formula & space group & theory & ΔE_f [eV atom⁻¹] \\
\hline
La2Ru2GeSi & P4mm & r2SCAN meta-GGA & -0.80 \\
Cd5S2Se2Te & Imm2 & r2SCAN meta-GGA & -0.73 \\